Simulation summary

PBEsol, harmonic predicts that CsAc<sub>2</sub>CuS<sub>4</sub> (space group Cmcm) (element: Cu) has a root-mean-square displacement of Cu along one axis at 298 K by PBEsol of 0.138 Å.